Simulation summary

| Formula | Case | Functional | Remark | Dissociation energy (T = 0 K) [eV] |
|---|---|---|---|---|
| gas-phase dissociation MoO2(NH2)(iPr-amd)⁺ → MoO2(NH2)⁺ + iPr-amd | iPr-amd: N,N'-diisopropylacetamidinato | ωB97M-V//ωB97X-D3(BJ) | not checked against measurements | 4.68 |
| gas-phase dissociation TeMe(NiPr2)⁺ → Te(NiPr2)⁺ + CH3 | - | ωB97M-V//ωB97X-D3(BJ) | not checked against measurements; a ground state's spin is unsure; spin-contaminated; the ion is at best metastable | 2.30 |
| the gas-phase dissociation SnCl4(PH3)⁻ (in loosely held pieces) → SnCl4⁻ + PH3 | - | ωB97M-V//ωB97X-D3(BJ) | not checked against measurements | 0.14 |
| gas-phase dissociation WO2(OtBu)2⁻ → WO2(OtBu) + OtBu⁻ | - | ωB97M-V//ωB97X-D3(BJ) | not checked against measurements | 3.86 |
| gas-phase dissociation PdCl2(tmeda)⁻ → PdCl2⁻ + tmeda | tmeda: tetramethylethylenediamine | ωB97M-V//ωB97X-D3(BJ) | not checked against measurements | 0.40 |
| gas-phase dissociation VCl3(NEt2)⁺ → VCl2(NEt2) + Cl⁺ | - | ωB97M-V//ωB97X-D3(BJ) | not checked against measurements; the double hybrid and the other functionals disagree; a structure keeps a stray imaginary mode; the ion is at best metastable | 7.70 |
| gas-phase dissociation NiH(iPr-amd)⁺ → NiH⁺ + iPr-amd | iPr-amd: N,N'-diisopropylacetamidinato | ωB97M-V//ωB97X-D3(BJ) | not checked against measurements; a ground state's spin is unsure | 4.29 |
| gas-phase dissociation TeMe(OtBu)⁺ → Te(OtBu)⁺ + CH3 | - | ωB97M-V//ωB97X-D3(BJ) | not checked against measurements | 2.71 |
| gas-phase dissociation CoCp(C2Me2)(CO)⁻ (rearranged) → CoCp(C2Me2)⁻ + CO | C2Me2: 2-butyne | ωB97M-V//ωB97X-D3(BJ) | not checked against measurements; the double hybrid and the other functionals disagree | 0.88 |
| gas-phase dissociation Hf(NMe2)3(SMe)⁻ → Hf(NMe2)2(SMe)⁻ + NMe2 | - | ωB97M-V//ωB97X-D3(BJ) | not checked against measurements; the ion is at best metastable | 3.55 |
| gas-phase dissociation Hf(vinyl)(NMe2)3⁺ → Hf(vinyl)(NMe2)2 + NMe2⁺ (rearranged) | - | ωB97M-V//ωB97X-D3(BJ) | not checked against measurements | 2.80 |
| unimolecular decomposition of the free PH₂(NiPr₂) cation to H + PH(NiPr₂)⁺ | - | ωB97M-V//ωB97X-D3(BJ) | not checked against measurements; the ion is at best metastable | 1.94 |